{"compound": "Lu3CoO6", "space_group": "Cmc21", "method": "PBE+U", "highest spin moment of any atom [Bohr magnetons]": 2.980}
{"compound": "ordered WS1.25Se0.75", "space_group": "Pm, No. 6", "system": "Pm configuration, 35% heteroatomic pairs", "method": "HSE06 hybrid DFT", "calculated band gap [eV]": 1.40}